{"compound": "Mg3BiSb", "space_group": "P3m1", "method": "r²SCAN", "magnetization M [μB/atom]": 0.0}
{"compound": "Nb5ZnSb2", "space_group": "I4/mcm", "method": "r²SCAN", "magnetization M [μB/atom]": 0.0}